{"formula": "P-3m1 ZrS2 (0001) on a P63cm YInO3 (11-20) substrate", "xc": "r2SCAN+rVV10", "work of separation [J/m²]": 0.375, "shortest distance across [Å]": 2.72, "interface dipole [eV]": -0.220}
{"formula": "monolayer LaOCl stacked on monolayer SnS2", "xc": "r2SCAN+rVV10 with HSE06 band edges", "electron barrier from the lower sheet into the upper [eV]": 2.78}
{"formula": "P-3m1 CaCd2P2 (10-11)/P21/c Ba2TiO4 (001) heterojunction", "xc": "r2SCAN+rVV10 with HSE06 band edges", "valence offset (film less substrate) [eV]": 3.08, "conduction offset (film less substrate) [eV]": -1.07}
{"formula": "Fm-3m Rb2S (110) on a F-43m GaAs (100) substrate, lattice match 2", "xc": "r2SCAN+rVV10", "work of separation [J/m²]": 0.676, "shortest distance across [Å]": 2.24, "interface dipole [eV]": -1.92}
{"formula": "Fm-3m Al (100) on a Pm-3n Nb3Sn (100) substrate, lattice match 2", "xc": "r2SCAN+rVV10", "work of separation [J/m²]": 3.53, "shortest distance across [Å]": 2.62, "contact potential [eV]": 0.591}
{"formula": "Mn6CoRu", "sg": "Cmmm", "xc": "r2SCAN", "density [g/cm³]": 7.55, "energy above competing phases [meV/atom]": 23, "cohesive energy [eV/atom]": 3.94, "states at Fermi level [per eV per atom]": 0.35}
{"formula": "P63/mmc Hf (10-11) on a Pnma LaInO3 (100) substrate", "xc": "r2SCAN+rVV10", "shortest distance across [Å]": 2.05, "interface dipole [eV]": 1.05}
{"formula": "P63/mmc NbSe2(0001) on F-43m InP(110)", "xc": "r2SCAN+rVV10", "remark": "this method failed a lab check: work of separation", "work of separation [J/m²]": 0.345}